Compound & Space group & Method & La 5d electron count per atom (filled states) & Mean energy of the filled lanthanum 5d states measured from the Fermi level [eV] & La 4f electron count per atom (filled states) & Mean energy of the filled lanthanum 4f states measured from the Fermi level [eV] & Co 3d electron count per atom (filled states) & Mean energy of the filled cobalt 3d states measured from the Fermi level [eV] \\
\hline
La3CoRu & P21/m & DFT-r2SCAN & 2.3 & -1.84 & 0.2 & -1.65 & 7.8 & -2.00 \\